Crystal  Functional  Energy from the start [eV]
Si: silicon with 1 C added and 3 Si removed, in charge state −2, structure 71d514  Ours   (PBEsol)  0.12